DFT results

Calculations on a B dopant on a P site (BP) in MnP-type WP (#62) (site fraction 1/16) with r2SCAN+D3(BJ) yield a D(E) averaged from about 0.4 eV below to about 0.4 eV above EF of 0.399 states/eV per atom.
Calculations on MoBr₂Cl₂ (#12) with r2SCAN+SOC yield a D(E) averaged from about 0.4 eV below to about 0.4 eV above EF of 0.330 states/eV per atom, a largest atomic spin magnetic moment of 0.845 μ_B and a maximum absolute local orbital moment of 0.024 μ_B.
Calculations on a (101)-oriented surface of CoSc₄ (#87) (film thickness 11.9 Å) with PET-OMat-S (machine-learned potential) yield a surface energy σ of 1.34 J/m2.
With GGA-PBEsol, we obtain for WTiO₃ (#12) a formation energy from the elements of -2.24 eV atom⁻¹.
With r2SCAN+rVV10, we obtain for a (100)-oriented surface of Ru₂Cr (#62) (film thickness 7.7 Å) an electron work function of 4.48 eV.
With HSE03, we obtain for a (100)-oriented surface of IrLaMgSi₂ (#119) (film thickness 6.2 Å) (remark: doubtful: it includes the strain energy of another functional's geometry) a surface energy σ of 1.53 J/m2.
With HSEsol, we obtain for a (110)-oriented surface of Pt₃V₂ (#139) (film thickness 3.8 Å) (remark: doubtful) a D(E) averaged from about 0.2 eV below to about 0.2 eV above EF of 0.931 states/eV per atom.
Calculations on a Fe dopant on a Ru site (FeRu) in Sn₂Ru (#140) (dopant: Fe, 25%) with HISS yield a D(E) averaged from about 0.4 eV below to about 0.4 eV above EF of 0.256 states/eV per atom, a spin polarization ratio near the Fermi energy of -12.28 %, a total spin moment ms of the cell of 3.201 μ_B and a largest atomic spin magnetic moment of 2.968 μ_B.
With HSE06 hybrid DFT, we obtain for a (101̄1)-oriented surface of Ag₄Au (#166) (film thickness 7.4 Å) (remark: doubtful: it includes the strain energy of another functional's geometry) a surface energy σ of 0.90 J/m2.
With PET-OMat-S (machine-learned potential), we obtain for Zn₂Pd₃Ti (#123) a bulk elastic modulus of 141 GPa.
With r2SCAN+rVV10, we obtain for NiMgSi (#62) a formation energy from the elements of -0.43 eV atom⁻¹.
With HSE06 hybrid DFT, we obtain for HfTiNi2GaBi (Fdd2) a mean bond length at the Ti site for 10-fold coordination of 2.792 Å.
Calculations on a (001)-oriented surface of Tl₂BeGeTe₄ (#121) (film thickness 9.8 Å) with GGA-PBEsol (remark: doubtful) yield an electron work function of 4.82 eV.
With GGA-PBEsol, we obtain for a (112̄0)-oriented surface of Pt₂RhRu₃ (#156) (film thickness 6.8 Å) a calculated E_gap of 0.00 eV.
Calculations on a neutral As antisite on the P site (AsP) (site 2 of 3) in Ga₆InP₃As₄ (#160) (42-atom supercell) with r2SCAN meta-GGA yield an average displacement of first-nearest-neighbor atoms away from the defect site of 0.061 Å and a maximum displacement of a host atom from its unrelaxed position of 0.068 Å.
Experimentally, Cr3C2 (Pnma) has a density of 6.74 g/cm³ (X-ray). With GGA-PBEsol, we obtain for Cr₃C₂ (#167) an a-axis length of 4.831 Å, a lattice parameter c of 13.59 Å, a volumetric mass density of 6.528 g cm⁻³, a mean distance to the closest neighbouring atom of 1.928 Å and a closest atom–atom distance of 1.928 Å.
Calculations on a Cd dopant on a Mo site (CdMo) in MoP₂ (#36) (site fraction 1/12) with HISS yield a D(E) averaged from about 0.4 eV below to about 0.4 eV above EF of 0.132 states/eV per atom.
Calculations on a Ni dopant on a Cr site (NiCr) in Al₂CuCr (#123) (site fraction 1/8) with DFT-LDA yield a D(E) averaged from about 0.4 eV below to about 0.4 eV above EF of 0.596 states/eV per atom, a spin polarization ratio near the Fermi energy of -2.05 %, a total spin moment ms of the cell of 8.161 μ_B and a largest atomic spin magnetic moment of 1.703 μ_B.
Calculations on Hg₃SnSe₄ (#31) with r2SCAN meta-GGA yield an electron effective mass m* of 0.30 m₀.
With r2SCAN meta-GGA, we obtain for a Pd dopant on a Rh site (PdRh) (next to 6 Rh and 6 Ru) in PtRhRu₃ (#156) (dopant: Pd, 16.7%) an a-axis length of 2.720 Å, a lattice parameter c of 21.80 Å, an average distance from the dopant site to its 12 nearest neighbors of 2.717 Å and a change in cell volume per atom of 0.303 %.
Calculations on a (100)-oriented surface of GaAgAu₂Ba (#119) (film thickness 6.7 Å) with GGA-PBEsol yield a surface energy σ of 0.78 J/m2.
With HSE06 hybrid DFT, we obtain for AlGaBP₃ (#44) a volume of 17.2 A^3/atom.
Calculations on a (100)-oriented surface of BiCaO₂I (#107) (film thickness 9.9 Å) with HSE06 hybrid DFT yield a calculated E_gap of 1.35 eV.
Calculations on a sheet of NaTaBr6 (C2/m) (2 layers) with rVV10 yield a calculated Eg^dir of 1.869 eV.
With HSE06 hybrid DFT, we obtain for a (101) film of ScAgAs2 (about 11 Å thick (on the ordered crystal's own axes), with Cd for the outermost Ag) (remark: doubtful) a D(E) averaged from about 0.2 eV below to about 0.2 eV above EF of 0.204 states/eV per atom.
With PET-MAD-S 1.6 (machine-learned potential), we obtain for GaHf₅ (#65) a formation energy from the elements of -0.13 eV atom⁻¹.
Calculations on N substituting for S (site 2 of 3) in Pb6S5Se (P-3m1) (1 in 15) with AM05 (remark: doubtful: it includes the strain energy of another functional's geometry) yield a substitution energy E_sub of 3.35 eV.
With PET-MAD-S 1.6 (machine-learned potential), we obtain for Ti4N3 (I4/mmm) a volume of 10.7 A^3/atom.
With r2SCAN+rVV10, we obtain for FeTlS₂ (#12) (remark: not the ground state; doubtful) a calculated E_gap of 0.00 eV.
With DFT-LDA, we obtain for Ni₂TiTaSr₂As₄ (#21) a D(E) averaged from about 0.4 eV below to about 0.4 eV above EF of 0.657 states/eV per atom.
With GGA-PBEsol, we obtain for a Cd dopant on an Al site (CdAl) in AlAgSe₂ (#84) (site fraction 1/8) a substitution energy E_sub of 2.08 eV.
With CHGNet 0.3.0 (machine-learned potential), we obtain for Ni₂SmGe₂ (#139) a volume of 16.6 A^3/atom.